First-principles data

With LDA, we obtain for ordered In0.25Al0.75P0.5Sb0.5 (#156) (remark: doubtful: it includes the strain energy of another functional's geometry) a formation energy of -0.25 eV per atom.